Calculated properties

Formula, Theory, Remark, DH_298 (bond dissociation enthalpy) [kJ/mol], Gibbs free energy change of the reaction at 298 K and 1 bar [kJ/mol], Gibbs free energy change of the reaction at 500 K and 1 bar [kJ/mol], Gibbs free energy change of the reaction at 700 K and 1 bar [kJ/mol]
gas-phase reaction ZrPh4 → ZrPh3 + Ph, ωB97M-V//PBE0-D3(BJ), not checked against measurements, 351.4, 297, 256, 216